DFT results

When NaMnZr₂F₁₁ (C2/m) is calculated with r2SCAN+U, the energy above hull is 1 meV/atom and the density is 3.52 g/cm³. We ran DFT-r2SCAN on Ca₂Pd₃Ga₄ (Cmce) and found that its electrons per atom (filled shells, Pd 4d) is 9.3, its band centre from the Fermi level (filled shells, Pd 4d) is -3.49 eV, its electrons per atom (filled shells, Ga 4s) is 1.3, its band centre from the Fermi level (filled shells, Ga 4s) is -6.31 eV, its electrons per atom (filled shells, Ga 4p) is 2.3 and its band centre from the Fermi level (filled shells, Ga 4p) is -2.88 eV. When potassium yttrium polyphosphate (C2/c) is calculated with r2SCAN shifted to the HSE06 gap, the refractive index at 589 nm (along b) is 1.61, the refractive index at 589 nm (at 8° from a) is 1.61 and the refractive index at 589 nm (nearly perpendicular to the ab plane) is 1.63. We ran DFT-r2SCAN on RbKCrO₄ (P2₁/m) and found that its energy above hull is 22 meV/atom, its cohesive energy is 4.48 eV/atom and its density is 3.26 g/cm³. We ran r2SCAN with spin–orbit coupling on Rb₃ICl₂ (P-3m1) and found that its r2SCAN gap with the coupling is 4.01 eV. When Sr₂TaMoO₆ (P2₁/c) is calculated with r2SCAN+U, the hole mass (along b) is 1.6 m_e and the hole mass (along a) is 1.6 m_e. When Nd₃Pt₂ (R-3) is calculated with DFT-r2SCAN, the mean Bader charge (Nd) is 1.30 e and the mean Bader charge (Pt) is -1.95 e. When Rb₂AuPuO₆ (I4/mmm) is calculated with r2SCAN+U, the magnetic moment is 0.00 μB per atom. When Rb₃NpBr₆ (P2₁/c) is calculated with r2SCAN+U, the computed band gap is 2.86 eV. When Sr₃Ta₂O₈ (R-3m) is calculated with r2SCAN shifted to the HSE06 gap, the refractive index at 589 nm (across c) is 1.87 and the refractive index at 589 nm (along c) is 1.90. When Li₂Ca₄Si₄O₁₃ (P-1) is calculated with DFT-r2SCAN, the elastic constant (C11) is 162 GPa, the elastic constant (C12) is 59.0 GPa, the elastic constant (C13) is 41.1 GPa, the elastic constant (C22) is 147 GPa, the elastic constant (C23) is 48.3 GPa and the elastic constant (C33) is 172 GPa. We ran DFT-r2SCAN on YAu2Sn (P63/mmc) and found that its interband ε2 (0.5 eV) is 84, its interband ε2 (0.75 eV) is 49, its interband ε2 (1 eV) is 26, its interband ε2 (1.25 eV) is 15, its interband ε2 (1.5 eV) is 12 and its interband ε2 (2 eV) is 22. When Ca3La2Sb3O14 (C2/m) is calculated with DFT-r2SCAN, the electrons per atom (filled shells, La 5d) is 1.1, the band centre from the Fermi level (filled shells, La 5d) is -1.98 eV, the electrons per atom (filled shells, La 4f) is 0.2, the band centre from the Fermi level (filled shells, La 4f) is -0.96 eV, the electrons per atom (filled shells, Sb 5s) is 0.7 and the band centre from the Fermi level (filled shells, Sb 5s) is -7.60 eV. When Cr₃GeC₂ (P6₃/mmc) is calculated with DFT-r2SCAN, the mean Bader charge (Cr) is 1.21 e, the mean Bader charge (Ge) is -0.58 e and the mean Bader charge (C) is -1.52 e. When Ni₅Al₆ (Immm) is calculated with DFT-r2SCAN, the interband ε2 (0.5 eV) is 85, the interband ε2 (0.75 eV) is 53, the interband ε2 (1 eV) is 27, the interband ε2 (1.25 eV) is 15, the interband ε2 (1.5 eV) is 9.7 and the interband ε2 (2 eV) is 8.0. When Fr₂OsO₃ (P6₃/mmc) is calculated with r2SCAN+rVV10, the magnetic moment is 0.00 μB per atom.